DFT results

compound  symmetry  system  theory  remark  result
the gas-phase reaction H2O + Si(OCH3)(OSiH3)3 → Si(OH)(OSiH3)3 + CH3OH  -  second reactant: a molecular model of a methoxy group; surface modeled: silica  r2SCAN-D4//ωB97X-D3(BJ)  not checked against measurements  H(products) − H(reactants) at 298 K 4.7 kJ/mol
Pt in place of one Si atom 0.5 Å below the Si-terminated tetragonal MoSi2(112) surface  -  -  rev-vdW-DF2  -  perpendicular height of platinum measured from the outermost atoms of the clean surface -0.07 Å; off-site displacement of Pt 0.41 Å; Pt–Si nearest-neighbour distance 2.36 Å; Pt–Mo nearest-neighbour distance 2.79 Å; Pt Bader charge -1.11 e; largest atomic displacement in the host lattice 0.51 Å
rock-salt TiN  Fm-3m  B migration by the interstitial mechanism, path: the lowest for long-range travel  GGA-PBEsol  not checked against measurements  migration barrier 1.25 eV
(0001) surface of wurtzite CoO bearing 5.7 bridging OH groups per square nanometre, representing cobalt native oxide  -  reaction C5H7O2* + H2 → Hacac + H* at a full inhibitor layer of acetylacetone (enol) (bound by Hacac + OH* → C5H7O2* + H2O; 2.8 per nm²), 1.40 nm² periodic slab model  HSE06-D3(BJ)//r2SCAN+rVV10  r2SCAN+rVV10 missed its lab check on layers' densities and losses  reaction energy with the products still adsorbed, referenced to the separated reactants 1.09 eV; ΔE_rxn (separated reactants → separated products) 1.77 eV; E(separated products) − E(separated reactants), with the surface annealed 1.68 eV; by-product desorption energy 0.69 eV
the reactant complex of the gas-phase reaction MoO2Br2 + SiF(OH)(OSiH3)2 → MoO(OSiF(OSiH3)2)(OH)Br2  -  singlet; second reactant: a molecular model of a silanol beside a fluoride; surface modeled: silica  r2SCAN-D4//ωB97X-D3(BJ)  not checked against measurements  298 K enthalpy referenced to the isolated reactants -29.8 kJ/mol
(11-20)-plane 180° domain wall of wz-SiC  -  (11-20) armchair IDB, ε_xx = ε_yy = +4% with z ∥ c  HSE06 on r2SCAN+rVV10 geometries  not checked against measurements; small changes of the gap are unreliable  calculated band gap (of a single domain, on the supercell's k-mesh) 3.13 eV; calculated band gap (with the walls, on the supercell's k-mesh) 3.06 eV; VBM shift relative to a single domain 0.09 eV; ΔE_CBM (vs. single domain) 0.03 eV
thermal ALD of RhSi on Si-terminated MnP-type RhSi(011) (axes b < a < c) from Rh(Me-amd)(CO)2, then SiH2Cl2  -  doses: 10 Pa for 2 s then 100 Pa for 10 s, with 5 s purges, Me-amd: N,N'-dimethylacetamidinate  a mean-field microkinetic model on r2SCAN+rVV10//rev-vdW-DF2 (worse than guessing on published processes)  this model missed its lab check; growth from the precursor alone may be false; the precursor already loosens a ligand as it lands; the model has no sink for the precursor's carbon, so any that stays limits growth; some by-products' volatility is assumed; unlimited, CVD-like growth from an endless supply of gas, off the film's composition, with solid C favoured  net growth per cycle (GPC) of Rh at 300 °C 28 atoms/nm²; net growth per cycle (GPC) of Si at 300 °C 0.88 atoms/nm²; net growth per cycle (GPC) of Rh at 400 °C 1600 atoms/nm²; net growth per cycle (GPC) of Si at 400 °C 7.1 atoms/nm²
α-quartz SiO2  -  iridium dopant on a silicon site (Ir_Si), M_tot = 2 μ_B at q = +1, M_tot = 3 μ_B at q = 0, metastable state at q = +1  DD-r2SCAN + one-dimensional multiphonon theory with HSE06 coupling  from an extrapolated curve; such values missed their lab check badly, and real capture can be far faster  σ_p (direct multiphonon, 300 K, q = 0) 2.3e-20 cm²
rock-salt TaC  Fm-3m  Ga on Ta's site  GGA-PBEsol  not checked against measurements  triply degenerate eigenvalue of the elastic dipole tensor (> 0 for dilatation of the crystal) -1.4 eV
the reaction Ta(N(CH3)2)4* → Ta(N(CH3)2)3* + N(CH3)2* on N-terminated ε-TaN(10-11)  -  -  harmonic transition-state theory on r2SCAN+rVV10//rev-vdW-DF2  the same calculation in rev-vdW-DF2 missed its lab check on barriers  lg(k_fwd/s⁻¹) at 200 °C 12.6; lg(k_fwd/s⁻¹) at 300 °C 12.6; lg(k_fwd/s⁻¹) at 400 °C 12.6; log10 k_b (s⁻¹ per site, unit coverages) at 300 °C -4.0
HfO2:Y (Pca2₁, 6.25% cation-site substitution, 1.56% of O sites vacant for charge balance)  -  (111) layer biaxially strained by +1%, one Hf30Y2O63 quasirandom cell, no configurational averaging  r2SCAN+rVV10  -  average Bader charge of Y 2.24 e; average Bader charge of Hf 2.73 e; average Bader charge of O -1.37 e
Al(CH3)F2 adsorbed on Rh(111)  -  -  rev-vdW-DF2  this method missed its lab check; some starts fell apart, so it may be short-lived  ΔE_ads (negative for stable adsorption) -1.18 eV; formation energy ΔE_f with respect to solid aluminum and gaseous CH4, HF and H2 -3.24 eV
ScF3(100) at its fivefold site  -  reaction Sc* + 3 F* + 2 HCl(g) → Sc vacancy + ScFCl2(g) + 2 HF(g) at a top Sc atom (originally bonded to 5 F), in-plane supercell area: 1.62 nm2  r2SCAN+rVV10  this method missed its lab check on which materials etch; the vacancy's form may be peculiar to r2SCAN+rVV10  total reaction energy per atom removed 5.65 eV
amorphous InGaZnO4 cooled from the melt at 3 K/ps  -  Ga atom (with a share of the trapped electrons; neighbours O at 1.90, 1.91 and 1.95 Å; nearest metal In at 2.73 Å; 2.55 Å from the defect) at an O vacancy holding one H (charge -1; as H on metal; the missing O was bonded to 3 Ga; nearest metals Ga at 1.9 Å, Ga at 2.4 Å, Ga at 2.5 Å, Ga at 2.7 Å and Zn at 3.4 Å)  r²SCAN  not checked against measurements; a learned potential made the glass; it may ionize in a larger cell; metals trap two of the electrons, and in HSE06 such forms are almost never as stable as charge +1; without the cell's charged background, about 0.2 eV higher per unit of positive charge; with the core hole its sign may differ  Ga 1s XPS binding energy shift (initial-state approximation) referenced to the mean of all Ga sites in the defect-free film -0.09 eV; initial-state contribution to the Ga 1s binding energy shift, referenced to the same atom with no defect present -0.15 eV
F⁻ formation from gaseous S2F2 by electron-induced ion-pair dissociation, leaving SSF⁺  -  parent molecule: disulfur difluoride  CCSD(T)//ωB97X-D3(BJ)  not checked against measurements  thermodynamic threshold (T = 0 K) 8.92 eV
diamond cubic Si  #227  magnesium on a lattice site (Mg_Si), overall spin moment 1 μB when the defect charge is -1, 0 μB when it is -2  HSE06 + one-dimensional multiphonon theory  such values missed their lab check badly, and real capture can be far faster  direct NMP electron capture cross section, 300 K, charge state -1 2.7e-17 cm²; direct NMP electron capture cross section, 150 K, charge state -1 4.6e-18 cm²; direct NMP electron capture cross section, 450 K, charge state -1 6.2e-17 cm²; electron capture coefficient C_n at 300 K by direct multiphonon capture, initial charge state -1 5.7e-10 cm³/s; local Arrhenius activation energy of the electron-capture cross-section σ_n at about 300 K, trap charge -1 before capture 0.06 eV
aqueous cleavage of the Ge-H bond of GeH(GeH3)2-H (a cluster model of germanium) by HO2⁻ (keeping its O-O bond)  -  microsolvated by 3 additional H2O, c(etchant) = 1 mol/L, direct path without an adduct  B3LYP-D4/C-PCM  this method missed its lab check; ωB97M-V's barriers for Ge and SiGe are far above those from measured etch rates  G(top) − G(bottom) at 25 °C for the two points that set the ωB97M-V barrier 131.4 kJ/mol
monoclinic HfO2(010) film with Mo(110) top and bottom electrodes and 5.6 × 10¹⁴ cm⁻² of extra oxygen  -  Mo atom (bonded to 13 Mo at 2.55 to 3.23 Å; 2.2 Å into the electrode from the electrode's outer plane) in a stack  PBEsol ΔSCF on r2SCAN geometries  atoms' shifts narrowly missed their lab check; one small model of the interface  XPS binding energy of Mo 3d5/2 with respect to the Fermi level, calibrated to a single experimental line 228.12 eV; Mo 3d chemical shift from the mean binding energy in the electrode interior -0.07 eV; initial-state component of the molybdenum 3d chemical shift from the mean peak position inside the electrode -0.10 eV; core-hole screening contribution to the Mo 3d binding energy shift from the average line position inside the electrode 0.03 eV
intermediate in the aqueous cleavage of the Si-H bond of Si(OH)F2-H by F⁻  -  3 further explicit waters, etchant at 1 mol/L, associative path; at this point: adduct  ωB97M-V/SMD//B3LYP-D4  -  Wiberg bond index of the Si–H bond to the leaving group 0.81; central Si atomic charge (IAO) 1.76 e; IAO charge on the leaving H -0.27 e
monocation [Al(HO2)(OH)(H2O)4]⁺ in water solution  -  octahedral, singlet, ligand bound by 1 O, protonated at O; ligand, in any protonation state: peroxide  ωB97M-V/SMD//B3LYP-D4 with no outer waters  -  IAO charge on Al 1.48 e; HO2 ligand charge (IAO) -0.61 e; average intrinsic atomic orbital (IAO) charge per coordinated water molecule 0.19 e; IAO partial charge of the OH ligand -0.62 e; IAO charge on the most positive H 0.448 e
slab model of the cubic HfO2 (111) surface (Fm-3m, free-standing, 5 cation layers)  -  at +3% biaxial strain, bare, held to its symmetry  one-shot HSE06 on r2SCAN+rVV10 orbitals and geometries  this method missed its lab check; keeps its phase only while its symmetry is held; the k-mesh can miss a band edge  ionisation energy from the bulk band edge (mean of both faces) 7.64 eV
SiMe2Cl2 adsorbed on bare CoSi2(111), ending in a Si-Co-Si trilayer  -  associative (non-dissociative) adsorption at 0.91 nm⁻²  r2SCAN+rVV10  at best metastable, as a reacted form is lower in r2SCAN+rVV10  slab deformation energy 0.00 eV; ΔE_def of the adsorbate 0.00 eV; interaction energy between the distorted adsorbate and distorted surface -0.42 eV; non-local van der Waals contribution to the adsorption energy -0.32 eV
gas-phase reaction Ga(NEtMe) → Ga + NEtMe  -  -  a collision-limit estimate on CCSD(T)//PBE0-D3(BJ)  not checked against measurements  log10(k∞,max/s⁻¹) at 200 °C -17.2; log10(k∞,max/s⁻¹) at 300 °C -11.3; log10(k∞,max/s⁻¹) at 400 °C -7.1
TiSi2  #63  native titanium interstitial (Ti_i), displacing one Si atom from its lattice site  r2SCAN + dilute-defect thermodynamics  not checked against measurements  effective energy of formation of the defect at low temperature, stoichiometric crystal 5.98 eV